Computed values

| crystal | space group | system | theory | result |
|---|---|---|---|---|
| LaAgZn2 | Fm-3m | (110) surface, 9.7 Å film | DFT (PBEsol) | surface energy σ 1.01 J m⁻² |
| dicalcium aluminate | Ima2 | calcium-site silver (Ag_Ca), on 1 of 8 sublattice sites | r2SCAN+D3(BJ)-ATM | total magnetic moment per cell 1 μB; highest spin magnetic moment among all atomic sites 0.407 μB |